First-principles data

Task: estimate the r2SCAN-L result for Mn3Nb6O11 in P-3m1 (remark: not the ground state).
Answer: highest spin moment of any atom 4.463 Bohr magnetons

Task: estimate the HSE06 result for Mo(Mg) in trirutile-type Ta2MgO6 (1 in 4) (remark: doubtful: two programs disagree under PBEsol).
Answer: highest spin moment of any atom 1.392 Bohr magnetons